DFT results

the (001) ordered Sn₀.₅Ge₀.₅Se₀.₁₂₅S₀.₈₇₅ surface in Pm was studied in r2SCAN+rVV10, where its surface energy equals 0.29 J/m2.